Computed values

| crystal | symmetry | method | E_f [eV atom⁻¹] |
|---|---|---|---|
| Cd12Zn3InNTe15 | R3m | hybrid DFT (HSE06) | -0.50 |
| RbHgBr3 | P4/mmm | r²SCAN+rVV10 | -1.14 |
| W2Cd | Cmme | DFT (r2SCAN) | 0.23 |
| Li3Pd2 | I4/mmm | r²SCAN+D4 | -0.34 |